DFT results

DFT (PBEsol) run on Sn diffusion along the (10-12)[1-210] symmetric tilt grain boundary in hcp Ru (remark: the same calculation in r2SCAN missed its lab check) finished: excess energy of Sn on a substitutional site over the most favorable Sn configuration there = 0.00 eV, energy of substitutional Sn paired with an Ru-site vacancy, relative to the lowest-energy Sn state there = 1.04 eV